(102)-oriented tetragonal CRhY surface in P42/mmc; r2SCAN meta-GGA; work function: 3.53 eV
(101)-oriented orthorhombic IrSeTe surface in Pnma; r2SCAN+rVV10; work function: 5.16 eV
(40-1)-oriented monoclinic B3V surface in C2/m; r2SCAN meta-GGA; work function: 4.77 eV
LaSn3 in R-3m, (10-11) surface; DFT-LDA; work function: 3.48 eV